* amorphous InGaZnO4 (cooled at 3 K/ps), Zn atom (neighbours O at 2.03, 2.06, 2.10, 2.13 and 2.22 Å; H at 1.83 Å; nearest metal Ga at 2.86 Å; 1.83 Å from the defect) at interstitial H (charge 0; as H on metal; nearest metals Zn at 1.7 Å, Zn at 1.8 Å, Ga at 2.9 Å, Zn at 3.4 Å and Zn at 3.5 Å): DFT (r2SCAN) (remark: a learned potential made the glass; the isotropic part lacks core polarization; this form is never the stable one in HSE06) isotropic ⁶⁷Zn hyperfine coupling -34.6 MHz, principal ⁶⁷Zn hyperfine value (smallest in size) -19.0 MHz, principal ⁶⁷Zn hyperfine value (middle in size) -40.2 MHz, principal ⁶⁷Zn hyperfine value (largest in size) -44.6 MHz